CdZnSeTe in I212121, Sb incorporated on the Se sublattice (site 2 of 2), sublattice concentration 1/8
functional: LDA
theoretical max. energy gap near EF: 0.248 eV
theoretical energy gap between occupied and unoccupied states: 0.000 eV

Sc2Bi3SbTe9 in P1, neutral Sb-on-Bi antisite defect (site 3 of 3), 30-atom host supercell
functional: r2SCAN+D3(BJ)-ATM
theoretical max. energy gap near EF: 1.084 eV
theoretical energy gap between occupied and unoccupied states: 1.084 eV

epsilon-indium sulfide, Nb incorporated on the In sublattice, sublattice concentration 1/12
functional: HSE06
remark: doubtful: the moment doesn't fit the electron count, so bands are partly filled on this k-mesh
theoretical max. energy gap near EF: 1.029 eV
theoretical energy gap between occupied and unoccupied states: 0.000 eV
net spin magnetisation per cell: 0.500 Bohr magnetons
maximum spin magnetic moment on a single atom: 0.372 Bohr magnetons
measured: undoped In2S3 (β, I41/amd): band gap = 2.1 eV (indirect)

LaBi2O4I in P4/mmm
functional: HSE06
theoretical max. energy gap near EF: 1.979 eV
theoretical energy gap between occupied and unoccupied states: 1.979 eV

Ba3IrC3N3 in P63/m, Pd incorporated on the Ir sublattice, sublattice concentration 1/4
functional: GGA-PBEsol
theoretical max. energy gap near EF: 0.307 eV
theoretical energy gap between occupied and unoccupied states: 0.000 eV

SrO6Cl2 in Fdd2
functional: mBEEF
theoretical max. energy gap near EF: 6.011 eV
theoretical energy gap between occupied and unoccupied states: 6.011 eV

GeSi2 in P-4m2
functional: HSE06
theoretical max. energy gap near EF: 1.049 eV
theoretical energy gap between occupied and unoccupied states: 1.049 eV

Rb4K2Fe2O5 in Cm, Ni substituting for Fe (site 1 of 2), 1 in 4
functional: DSH
theoretical max. energy gap near EF: 3.039 eV
theoretical energy gap between occupied and unoccupied states: 3.039 eV
net spin magnetisation per cell: 2 Bohr magnetons
maximum spin magnetic moment on a single atom: 3.729 Bohr magnetons

ScOF in Fddd, neutral F vacancy, 48-atom cell
functional: HSEsol
theoretical max. energy gap near EF: 4.479 eV
theoretical energy gap between occupied and unoccupied states: 1.572 eV
net spin magnetisation per cell: 1 Bohr magnetons
maximum spin magnetic moment on a single atom: 0.106 Bohr magnetons

Be2Cl3I in Cm, neutral Be monovacancy, 36-atom host supercell
functional: HSE06+D3
theoretical max. energy gap near EF: 3.549 eV
theoretical energy gap between occupied and unoccupied states: 2.763 eV

2H-barium nickelate, Cr incorporated on the Ni sublattice, sublattice concentration 1/6
functional: PBEsol+SOC
remark: doubtful
theoretical max. energy gap near EF: 0.627 eV

Zn6SSe5 in Pmm2
functional: HISS
theoretical max. energy gap near EF: 2.935 eV
theoretical energy gap between occupied and unoccupied states: 2.935 eV

La5YO9 in P31m
functional: evGW0@r2SCAN
theoretical max. energy gap near EF: 5.731 eV
theoretical energy gap between occupied and unoccupied states: 5.731 eV

NaH2I in P21/m, Ca substituting for Na, 25% Ca
functional: optB88-vdW
remark: doubtful: the moment doesn't fit the electron count, so bands are partly filled on this k-mesh
theoretical max. energy gap near EF: 3.152 eV
theoretical energy gap between occupied and unoccupied states: 0.000 eV

HfTiS4 in P21/m
functional: rVV10
theoretical max. energy gap near EF: 0.304 eV
theoretical energy gap between occupied and unoccupied states: 0.304 eV

LiLa2FeO6 in R-3, Br incorporated on the Li sublattice, sublattice concentration 1/4
functional: r2SCAN+rVV10
remark: not the ground state; doubtful: the run may have ended in a false, metastable or unconverged electronic or spin state
theoretical max. energy gap near EF: 0.221 eV
theoretical energy gap between occupied and unoccupied states: 0.000 eV

Sn3S4Se2, neutral Se monovacancy in a sheet, 36-atom host supercell
functional: HSE12
theoretical max. energy gap near EF: 1.747 eV
maximum spin magnetic moment on a single atom: 0.071 Bohr magnetons

AgBC4N4 in P-43m, Se substituting for N, 1 in 16
functional: r²SCAN
theoretical max. energy gap near EF: 2.508 eV
theoretical energy gap between occupied and unoccupied states: 0.000 eV

CdZnSi2P4 in I-4, Hg incorporated on the Zn sublattice, sublattice concentration 1/5
functional: HSE06
theoretical max. energy gap near EF: 2.071 eV
theoretical energy gap between occupied and unoccupied states: 2.071 eV

AgZn2AlTe4 in I-42m, Ga incorporated on the Al sublattice, sublattice concentration 1/4
functional: HSE06
theoretical max. energy gap near EF: 1.886 eV
theoretical energy gap between occupied and unoccupied states: 1.886 eV

KSnH in P-1
functional: r2SCAN+D3(BJ)
theoretical max. energy gap near EF: 0.741 eV
theoretical energy gap between occupied and unoccupied states: 0.741 eV

MgHgS2 in Cm, Cu incorporated on the Mg sublattice (site 2 of 2), sublattice concentration 1/8
functional: N12-SX
theoretical max. energy gap near EF: 1.052 eV
theoretical energy gap between occupied and unoccupied states: 1.052 eV
net spin magnetisation per cell: 1 Bohr magnetons
maximum spin magnetic moment on a single atom: 0.555 Bohr magnetons

Ge3SiC4 in P-6m2, neutral Si monovacancy, 32-atom host supercell
functional: HSE06+D3(BJ)
remark: doubtful
theoretical max. energy gap near EF: 0.837 eV

MgSc2MnO6 in R-3, Cu incorporated on the Mg sublattice, sublattice concentration 1/4
functional: LDA
theoretical max. energy gap near EF: 0.924 eV
theoretical energy gap between occupied and unoccupied states: 0.000 eV